We ran GAM on the (100) surface of WP2 (Cmc21) (6.3 Å film) and found that its mean density of states in a window of roughly ±0.2 eV centred on EF is 0.643 states/eV per atom.